Simulation summary

formula, symmetry, case, functional, lowest zone-center optical phonon frequency (negative if imaginary) [cm⁻¹]
FePtNi, I4mm, +2.4% biaxial strain in the (110) plane, PBEsol, 110.9
CdMn4Nb, No. 216, in the NbMn4In lattice, r²SCAN, -67.25
Bi2PdBaO6, No. 146, -, PBEsol, 93.21
YGe3, No. 221, -, LDA, 39.60